Calculations on B2NP (R3m) (+4.5% biaxial strain in the (10-10) plane) with DFT (r2SCAN) yield a softest optical mode frequency at q = 0 (negative if unstable) of 311.9 cm⁻¹. With rVV10, we obtain for In<sub>3</sub>GaSe<sub>2</sub>S<sub>2</sub> (R3m) (biaxial ε<sub>∥</sub> = +2%, (0001) plane) a softest optical mode frequency at q = 0 (negative if unstable) of 21.60 cm⁻¹. Calculations on TaPd<sub>2</sub>Ni intermetallic (P4/mmm) (biaxial ε<sub>∥</sub> = -3.6%, (001) plane) with DFT (r2SCAN) yield a softest optical mode frequency at q = 0 (negative if unstable) of 95.57 cm⁻¹. With DFT (r2SCAN), we obtain for SrPb<sub>2</sub>Bi intermetallic (P4/mmm) (biaxial ε<sub>∥</sub> = -0.8%, (110) plane) a softest optical mode frequency at q = 0 (negative if unstable) of 10.42 cm⁻¹. Calculations on BaPtSn<sub>3</sub> intermetallic (I4mm) with hybrid DFT (HSE06) yield a softest optical mode frequency at q = 0 (negative if unstable) of 64.51 cm⁻¹. With DFT (PBEsol), we obtain for tantalum silicide (TaSi) (Pnma) (uniaxial [001] strain of -1%) a softest optical mode frequency at q = 0 (negative if unstable) of 103.0 cm⁻¹. Calculations on CaIrGe3 (I4mm) with DFT (PBEsol) yield a softest optical mode frequency at q = 0 (negative if unstable) of 92.78 cm⁻¹, a phonon-limited basal-plane resistivity at 300 K of 35.15 μΩ cm, a phonon-limited electrical resistivity ρ<sub>c</sub> at 300 K of 22.97 μΩ cm, an electron-phonon mass enhancement parameter λ of 0.471 and an electron mean free path (EMFP) at 300 K of 7.102 nm. With PET-MAD-S 1.6 (machine-learned potential), we obtain for RhPdZnAl intermetallic (P4mm) (uniaxial [110] strain of +1.5%) a softest optical mode frequency at q = 0 (negative if unstable) of 113.9 cm⁻¹.